Calculated properties

Compound & Symmetry & Functional & Result \\
\hline
hexagonal CoWN₂ & No. 194 & r²SCAN & E_f -0.24 eV/atom \\
YCo(BO3)2 & R-3 & PBE & computed minimum direct band gap 1.34 eV \\
double perovskite Cs₂CuInBr₆ & - & r2SCAN+rVV10 & D_calc 5.01 g/cm^3; signed distance to the hull of all other phases (positive above) 24 meV per atom; cohesive energy (E_coh) 3.06 eV/atom \\
monoclinic Pd₃S₄Br₂ & No. 12 & optB86b-vdW & E_f -0.30 eV/atom \\
orthorhombic YbBrCl & No. 62 & r2SCAN+rVV10 & E_f -2.44 eV/atom \\
monoclinic CuMnF₅ & No. 15 & r²SCAN & D_calc 3.85 g/cm^3; cohesive energy (E_coh) 3.99 eV/atom \\
cubic dicalcium germanate (Ca₂GeO₄) & No. 227 & r2SCAN+U & E_f -2.74 eV/atom \\
orthorhombic Na₂PtAs₂ & No. 63 & PBE & D_calc 5.63 g/cm^3; signed distance to the hull of all other phases (positive above) 20 meV per atom; cohesive energy (E_coh) 3.16 eV/atom; DOS(E_F) 0.27 per eV per atom \\